* rutile TiO2 [P42/mnm], Mo on Ti's site: DD-RSH-CAM nearest-neighbor Mo-O distance (charge state -1) 2.07 Å, Mo off-site displacement, q = -1 0.00 Å
* WO3 [P21/c], Mo on W's site: r²SCAN (remark: this charge state isn't settled) nearest-neighbor Mo-O distance (charge state +2) 1.75 Å, Mo off-site displacement, q = +2 0.42 Å, nearest-neighbor Mo-O distance (charge state -2) 1.73 Å, Mo off-site displacement, q = -2 0.08 Å
* m-ZrO2, interstitial molybdenum: HSE nearest-neighbor Mo-O distance (charge state 0) 2.10 Å
* cuprite Cu2O, molybdenum at the copper position: r²SCAN (remark: this charge state isn't settled) nearest-neighbor Mo-O distance (charge state +2) 1.99 Å, Mo off-site displacement, q = +2 0.28 Å
* tetragonal perovskite BaTiO3, molybdenum at the barium position: DD-RSH-CAM (remark: the perfect host is probably unstable at 0 K; this charge state isn't settled) nearest-neighbor Mo-O distance (charge state +4) 1.63 Å, Mo off-site displacement, q = +4 1.17 Å, nearest-neighbor Mo-O distance (charge state +3) 1.62 Å, Mo off-site displacement, q = +3 1.10 Å, nearest-neighbor Mo-O distance (charge state +2) 1.95 Å, Mo off-site displacement, q = +2 0.99 Å
* cubic SrTiO3, molybdenum at the strontium position: DD-RSH-CAM (remark: this charge state isn't settled) nearest-neighbor Mo-O distance (charge state +4) 1.67 Å, Mo off-site displacement, q = +4 0.78 Å, nearest-neighbor Mo-O distance (charge state +2) 1.94 Å, Mo off-site displacement, q = +2 0.93 Å
* Pb2ZrTiO6 [R3m, #160], molybdenum at the lead position, site 3a, first coordination shell 9 × O, average site–O distance 2.77 Å: HSE nearest-neighbor Mo-O distance (charge state +4) 1.66 Å, Mo off-site displacement, q = +4 1.06 Å, nearest-neighbor Mo-O distance (charge state +3) 1.65 Å, Mo off-site displacement, q = +3 0.97 Å, nearest-neighbor Mo-O distance (charge state +1) 1.97 Å, Mo off-site displacement, q = +1 0.74 Å
* bixbyite Dy2O3, molybdenum at the dysprosium position, site 8a, first coordination shell 6 × O, average site–O distance 2.28 Å: r²SCAN nearest-neighbor Mo-O distance (charge state +1) 2.08 Å, Mo off-site displacement, q = +1 0.00 Å, nearest-neighbor Mo-O distance (charge state 0) 2.19 Å, Mo off-site displacement, q = 0 0.00 Å, nearest-neighbor Mo-O distance (charge state -1) 2.23 Å, Mo off-site displacement, q = -1 0.15 Å